Calculated properties

Compound & Case & Method & Remark & Result \\
\hline
Σ3 (552)/(112) asymmetric tilt grain boundary about [1-10] in RuAl (CsCl structure) & - & r2SCAN meta-GGA & - & largest cavity radius, center to nearest nucleus 1.99 Å \\
elementary step MoOCl* + * → MoCl* + O* on Mo(321) & - & harmonic transition-state theory on RPBE//rev-vdW-DF2 & - & log10 of the forward rate constant in s⁻¹ at 200 °C 7.0; log10 of the forward rate constant in s⁻¹ at 300 °C 8.1; log10 of the forward rate constant in s⁻¹ at 400 °C 8.8; log10(k_rev/s⁻¹) at 300 °C, per site at unit coverages 6.5 \\
amorphous GeO2 & reaction Ge-O + H2 → Ge-H + H-O of one molecule with one Ge-O bond, at one 1.77 Å bond picked for a low transition state and for a low product, with the attacked Ge bonded to 4 O, and the leaving O to 2 Ge at an angle of 114° to the bond, with the molecule beside it, before it reacts & r2SCAN+rVV10 & a learned potential made the glass & d(Ge–O) between the attacked and leaving atoms 1.78 Å; Ge(attacked)–H(attacking, from the molecule) distance 2.86 Å; r(attacking H···transferred H) 0.75 Å; r(leaving O···transferred H) 2.38 Å \\
alpha-quartz silicon dioxide & arsenic-on-silicon substitution complexed with fluorine in an interstitial position, charge +1, spin 1/2, about C1 symmetry, nucleus: O with 2 Si at 1.59 to 1.61 Å, 4.11 Å from the atom with the most spin & r2SCAN on HSE06 geometries & in a test radical the isotropic part was over 25% off the all-electron value & ¹⁷O A_iso -8.91 MHz; A_dip(¹⁷O) (A∥ = A_iso + 2A_dip) -3.12 MHz \\
amorphous InGaZnO_x (In/Ga/Zn molar ratio 2/1/2) & O atom (bonded to 1 In, 1 Ga and 1 Zn; 3.13 Å from the defect) at interstitial H (charge -1; as H on metal; nearest metals Zn at 1.8 Å, In at 1.9 Å, Zn at 2.4 Å, In at 3.3 Å and Zn at 3.4 Å) & r2SCAN meta-GGA & not checked against measurements; a learned potential made the glass; usually not the lowest form at this charge; without the cell's charged background, about 0.2 eV higher per unit of positive charge; with the core hole its sign may differ & O 1s binding energy shift without final-state effects, relative to the O average in the defect-free film 0.38 eV; change in the atom's initial-state O 1s binding energy on introducing the defect -0.02 eV \\
β-Si3N4(0001) surface with 6.0 NH2 and 6.0 NH groups per nm² & C atom (in C7H14HfN3; bonded to 3 H and N; one of 2 alike) of the adsorbed product of the step N-Hf(C5H5)(NMe2)2* + N2H4 → N-Hf(C5H5)(NMe2)(NHNH2)* + HNMe2 (earlier: HfCp(NMe2)3 binds at N-H and loses NMe2 as HNMe2), coverage = 0.67/nm2 & PBEsol ΔSCF on r2SCAN+rVV10 geometries & its lab check passed, but had no case like this; the product may have lower forms & C 1s binding energy (referenced to the vacuum level of the adsorbate-free surface, calibrated to one measured line) 289.59 eV \\
substrate-free Hf0.5Zr0.5O2 film 6 cation layers thick, cut parallel to the (100) plane of the monoclinic P21/c crystal & Hf/Zr alternating plane by plane, after adsorption of 3 H2O per side per 27 Å² cell & r2SCAN+rVV10 & not checked against measurements; some molecules are loosely bound and turn easily; sensitive to the arrangement of H & absolute electrostatic potential energy difference between the vacuum regions on either side of the slab 0.02 eV; ionisation potential shift relative to the clean slab (measured from the bulk valence band maximum, averaged over the two faces) -1.31 eV \\
RuO4 at the CH3-terminated Si(111) surface, one CH3 per topmost Si & coverage 0.87 per nm², reacted: split into RuOH (with H from the surface, on C) and 3 × O (on Si), 3 Ru-O bonds opened & r2SCAN+rVV10 & not checked against measurements; other products may be lower & reactive adsorption energy relative to the gas-phase molecule (negative = exothermic) -4.45 eV \\
one Al atom on free-standing monolayer 1T-HfSe2 with two Se vacancies, one in each face and as close as they can be & - & HSE06+rVV10 on r2SCAN+rVV10 geometries & not checked against measurements; the empty opening is metastable & through-sheet diffusion barrier from where the atom lands 0.56 eV \\
I + Hg system (two neutral atoms in free space) & lowest electronic state found, relative to the separated-atom limit & scalar-relativistic CCSD(T) & not checked against measurements & pair potential V(r) at r = 0.45 Å 6328.2 eV; pair potential V(r) at r = 0.5 Å 4598.3 eV; pair potential V(r) at r = 0.6 Å 2592.8 eV; pair potential V(r) at r = 0.7 Å 1509.9 eV; pair potential V(r) at r = 0.8 Å 916.3 eV; pair potential V(r) at r = 0.9 Å 578.2 eV \\
Sr-site-substituted SrHfO3 in the perovskite structure (1 Mg per 8 f.u.) & stress-free, space group Pm, pseudocubic axes a ≤ b ≤ c & DFT (PBEsol) & not checked against measurements; includes local shifts around the defects & average polar displacement of Hf along a 0.026 Å; mean polar off-centring of hafnium along the b axis 0.000 Å; mean Hf polar displacement ⟨u_c⟩ 0.052 Å; ionic polarisation using formal charges 13.9 μC/cm² \\
SiHN(C(CH3)(NCH(CH3)2))(CH(CH3)2)/CoSi2(111) (Si-terminated) & - & rev-vdW-DF2 & - & net atoms-in-molecules (AIM) charge of the adsorbate -0.10 e; ΔΦ upon adsorption (1 adsorbate per 1.49 nm²) -1.34 eV; highest adsorbate normal-mode frequency (harmonic approximation) 3104 cm^-1 \\
HI adsorbed on the Si-terminated (10-11) surface of hexagonal MoSi2 & - & detailed balance with unit sticking on optB88-vdW//rev-vdW-DF2 & the same calculation in rev-vdW-DF2 missed its lab check on binding energies; some starts fell apart, so it may be short-lived & log10(k_d/s⁻¹) for desorption at 200 °C 11.0; log10(k_d/s⁻¹) for desorption at 300 °C 11.6; log10(k_d/s⁻¹) for desorption at 400 °C 11.9 \\
m-hafnium dioxide & lithium in an interstitial position, q = +1 & r2SCAN meta-GGA & such values missed their lab check & initial-state O 1s core-level binding energy shift relative to the pristine crystal for an atom 1.8 Å from the defect center 0.36 eV; initial-state O 1s core-level binding energy shift relative to the pristine crystal for an atom 1.9 Å from the defect center 0.32 eV; initial-state O 1s ΔBE referenced to the defect-free host (1 atom, distance to defect center 2.1 Å, algebraic minimum over 2 nonequivalent sites at that distance) 0.25 eV; initial-state ΔE_B(O 1s) w.r.t. perfect crystal (one atom at r = 2.1 Å from defect center, higher-valued of 2 site types at this r) 0.32 eV; initial-state O 1s core-level binding energy shift relative to the pristine crystal for an atom 2.2 Å from the defect center 0.29 eV; initial-state O 1s core-level binding energy shift relative to the pristine crystal for an atom 2.8 Å from the defect center 0.20 eV \\
Si0.5Ge0.5(100), with OH on each dimer's Si and H on its Ge, on alternate sides of the row & recoil ejection of GeH from the surface, kick along the outward normal to the group GeH as a whole, which has 1 Ge-Ge and 2 Ge-Si bonds to the surface and whose Ge lies 2.12 Å below the highest atom, 1.22 nm² cell at 0 K & RPBE on r2SCAN geometries & not checked against measurements & rigid separation energy of neutral GeH from the surface (no atoms relaxed) 5.13 eV \\
near-interface hydrogen interstitial in HfO2/SiO2/strained Si0.75Ge0.25(001) (lattice-matched in plane to Si) & 0.6 Å into the amorphous SiO2 from interface 4, the lower (001) face of Si0.75Ge0.25 against SiO2, bonded to 2 Si at charge +1, bonded to 1 Si at charge -1, Fermi level at the VBM of Si0.75Ge0.25, against H2 molecules & HSE06 hybrid DFT & one site in one model; a lower state of another sort isn't counted; not checked against measurements & E_form(q = 0) 1.04 eV \\